## a-InGaZnO4 obtained at a quenching rate of 270 K ps⁻¹, In atom (bonded to 5 O; to 6 O without the defect; 2.54 Å from the defect) at an O vacancy (charge +2; the missing O was bonded to 1 In, 1 Ga and 1 Zn; nearest metals Zn at 2.1 Å, In at 2.5 Å, Ga at 3.0 Å, Ga at 3.1 Å and Ga at 3.5 Å)
HSE06 on r²SCAN geometries results
remark: such values missed their lab check, which had only other elements; a learned potential made the glass
¹¹⁵In quadrupolar coupling constant C_Q: 316 MHz